Simulation summary

* tetragonal Mo5Ir4Rh (#123), (110) slab, thickness t = 3.9 Å: HSE06 hybrid DFT electronic density of states near the Fermi level (within about 0.2 eV) 0.653 states/eV per atom
* MgCdZn4S6 (P3m1), neutral Zn vacancy (site 2 of 4), 36-atom cell: r2SCAN+D3(BJ) (remark: doubtful: the moment doesn't fit the electron count, so bands are partly filled on this k-mesh) net spin magnetic moment per cell 1.75 μB, largest on-site spin moment 0.336 μB
* BiRhBr6 (C2), sheet, 2 layers: rVV10 (remark: doubtful) harmonic mean of the directional hole effective masses 3.497 m_e
* tetragonal Sc2MoCr (#99), neutral V_Mo defect, 32-site supercell, all Δμ = 0 relative to the elemental phases: DFT (PBEsol) E_form 2.8 eV
* tetragonal Ti8MnFe5Pd2 (#139): DFT (PBEsol) ΔEf -0.4 eV atom⁻¹
* trigonal La3Rh2In3 (#157), neutral In_i defect, 24-site supercell, all Δμ = 0 relative to the elemental phases: HSE06 hybrid DFT (remark: doubtful: it includes the strain energy of another functional's geometry) E_form -0.5 eV
* tetragonal Au4Cu3 (#139), (100) slab, thickness t = 5.8 Å: EAM (force field) γ_surf 1.4 J/m^2
* cubic TaNbWRu (#216): TASK (remark: doubtful) electronic density of states near the Fermi level (within about 0.2 eV) 0.381 states/eV per atom